Computed values

GGA-PBEsol predicts that Sn3SiGe5C9 [P31m] (+1% biaxial strain in the (0001) plane) has a volume per atom of 13.3 Å^3/atom.